WC run on trigonal In2AlN3(10-10) slab [P-3m1], 13.6 Å thick layer finished: calculated VBM–CBM gap = 0.00 eV
DFT (r2SCAN) run on tetragonal LaRuIrAs2 [I-4m2] finished: calculated VBM–CBM gap = 0.00 eV